Calculated properties

When Fe5Co2Pd (space group I-4m2) (+1.5% (001) biaxial strain) is calculated with PBEsol, the strain perpendicular to the (001) plane is -2.187 %. We ran r2SCAN on V5Ru3 (space group P4/mmm) (+1.5% biaxial strain in the (001) plane) and found that its strain perpendicular to the (001) plane is -1.145 %.